Computed values

[HISS] C on Ga's site with added H near the interface of Si3N4 on the polar faces of GaN, 0.5 Å into the GaN from interface 1, the Ga face, (0001), of GaN against Si3N4 (remark: one site in one model; includes a wider rearrangement of the stack; the same calculation in HSE06 missed its lab check): (+2/0) charge transition level above the VBM of GaN = 2.61 eV, (0/-1) charge transition level above the VBM of GaN = 3.79 eV, (-1/-2) charge transition level above the VBM of GaN = 4.02 eV
[TASK on r2SCAN geometries] heavily rhenium-doped β-Ga2O3 (C2/m) with dopants occupying 8.33% of the gallium sites (3.2×10²¹ atoms/cm³), periodic array of neutral dopants, site beside 6 O, at the undoped r2SCAN lattice, no spin-orbit coupling (remark: not checked against measurements): computed lowest maj.-spin in-gap IB mean energy, E − E_VBM = 2.94 eV, computed EIB,bottom − EV for the lowest majority-spin impurity band in the gap = 2.78 eV, computed E_top − E_VBM of the lowest majority-spin in-gap impurity band = 3.10 eV, electron filling of the lowest-lying majority-spin impurity band within the bandgap = 100 %, PDOS weight on Re of the lowest majority-spin in-gap impurity state = 77 %, fraction on the neighbours of Re of the lowest majority-spin impurity band in the gap = 16 %
[HSE06] isolated Si adatom on an unsupported 1T-HfS2 monolayer (remark: such sites, shapes and spins missed their lab check): total spin magnetisation (q = +2) = 0.0 μ_B, distance from Si to the nearest S atom, charge state q = +2 = 2.35 Å, height of the Si atom above the outermost atomic plane (q = +2) = 1.29 Å, Si Bader charge, charge state +2 = 1.34 e, total spin magnetisation (q = +1) = 1 μ_B, distance from Si to the nearest S atom, charge state q = +1 = 2.35 Å
[r2SCAN+rVV10] antipolar orthorhombic Pbca HfO2 with a cerium cation fraction of 12.5%, clamped to the polar phase's (001) plane at 0% biaxial strain, in its own lowest orientation, one quasi-random Hf28Ce4O64 cell (remark: not checked against measurements): shortest axis of the pseudocubic unit cell = 5.073 Å, middle pseudocubic lattice parameter = 5.091 Å, longest pseudocubic lattice parameter = 5.272 Å
[PBEsol] a-SiO2 (4.1 OH/nm²), band of the symmetric C-H stretch of CH3 bonded to C (mixed with the antisymmetric C-H stretch of CH2 bonded to C and N; one mode per cell) at the reacting site after the step (O)2Hf(NEtMe)2* + H2O → (O)2Hf(NEtMe)(OH)* + HNEtMe (earlier: Hf(NEtMe)4 binds at O-H and loses NEtMe as HNEtMe, then the grafted group loses NEtMe as HNEtMe to another O-H), 1.5 nm² cell (remark: not checked against measurements; one small patch, and a learned potential made the glass; the product may have lower forms): per-cell infrared absorption intensity for light polarized normal to the surface = 17 km/mol
[r²SCAN] a-InGaZnO4 model prepared by cooling at 270 K/ps, Zn atom (bonded to 4 O and 1 H; to 4 O without the defect; 1.88 Å from the defect) at an O vacancy with one H 2.1 Å away (charge -1; as H on metal; the missing O was bonded to 1 Ga and 3 Zn; the metals nearest to the vacant site are Ga at 1.7 Å, Zn at 1.8 Å, Zn at 2.0 Å, Zn at 2.6 Å and Zn at 2.7 Å) (remark: not checked against measurements; a learned potential made the glass; it may ionize in a larger cell; metals trap two of the electrons, and in HSE06 such forms are almost never as stable as charge +1; includes a lasting rearrangement of the glass; without the cell's charged background, about 0.2 eV higher per unit of positive charge; with the core hole its sign may differ): Zn 1s BE shift (initial state only) vs. mean Zn BE of the defect-free film = -0.05 eV, initial-state Zn 1s core-level binding energy shift relative to the same atom in the defect-free structure = -0.04 eV
[ωB97M-V/SMD//B3LYP-D4 with 12 explicit outer waters] dissociation of aqueous [Pd(SO4)(H2O)3] into H⁺ and [Pd(SO4)(OH)(H2O)2]⁻, ligand, in any protonation state: sulfate (remark: this method missed its lab check; the method's mean absolute error on like measurements is 1.6 log units): acid ionization constant (pK_a) at 25 °C = 7.2, standard reaction free energy ΔG° at 25 °C = 41.2 kJ/mol
[r2SCAN+rVV10//rev-vdW-DF2] CH3CH(CH3)OH* dissociation to CH3CH(CH3)O* + H* on C2H5/Ru(0001) with 4.9 C2H5 species/nm², 1.02 nm² cell (remark: the same calculation in rev-vdW-DF2 missed its lab check on clean surfaces' barriers; the layer has a lower arrangement that the search missed; the search may have missed a lower arrangement of the layer; any barrier to entering the layer is left out): energy of the activated complex relative to the reactant in the gas phase = -0.12 eV